DFT results

Q: What does r2SCAN0 give for Sc2InSe4Cl (space group C2/m)?
A: The computed band gap Eg is 1.8 eV.

Task: estimate the HSE06 result for stibivanite (Sb2VO5) (space group C2/c) (spins alternating (001) planes) (remark: doubtful: it includes the strain energy of another functional's geometry).
Answer: energy relative to the solution obtained from ferromagnetic initial spins -4.83 meV per V atom

Q: What does MACE-MPA-0 (machine-learned potential) give for BaSc2Al2O7 (space group P63/m) (at p = 4.5 GPa)?
A: The volume is 13 Å³ per atom.

Q: What does PBEsol give for ZrPd2O6 (space group P-31m) (remark: without LO-TO splitting)?
A: The top zone-centre optical mode is 718 cm-1.

Task: estimate the rev-vdW-DF2 result for V2TeSe6 (space group P-31m).
Answer: frequency of the lowest Γ-point optical mode (negative values denote imaginary frequencies) -119.3 cm-1

Task: estimate the HSE12s result for Pb3O4 (space group Pbam) (-0.5% biaxial strain in the (001) plane).
Answer: computed minimum direct energy gap 2.722 eV and hole effective mass (harmonic mean over directions) 0.621 m0

Q: What does HSE06 give for NiCu4Al2 (space group R-3m) (+0.8% strain applied along the [11-20] axis)?
A: The computed band gap Eg is 0.0 eV.

Task: estimate the PBEsol result for TiCu3Al8 (space group C222) (at p = 3 GPa).
Answer: density of states within about 0.4 eV of the Fermi energy 0.405 states/eV per atom